Calculated properties

Vanadium substituting for In in hexagonal InN (charge +2) was studied in HSE06 hybrid DFT (remark: from a small supercell, whose images affect the defect strongly), where its smallest eigenvalue of the on-site force-constant matrix of V equals 29.9 eV/Å², its on-site force constant of V along the intermediate principal axis equals 30.0 eV/Å² and its on-site force constant of V along the stiffest direction equals 30.0 eV/Å².